At the DFT-r2SCAN level, V_O + F near the Al2O3/Ge(001) interface (0.4 Å into the amorphous Al2O3 from interface 1, the upper (001) face of Ge against Al2O3) (remark: one site in one model; includes a wider rearrangement of the stack; not checked against measurements) shows an E_b (>0 bound) vs. interstitial F at 5.1 Å in a-Al2O3, E_F = E_VBM(Ge) of 1.04 eV and a fluorine binding energy relative to the interstitial 5.1 Å inside amorphous Al2O3, with the Fermi level at the middle of the Ge band gap (positive if bound) of 0.78 eV.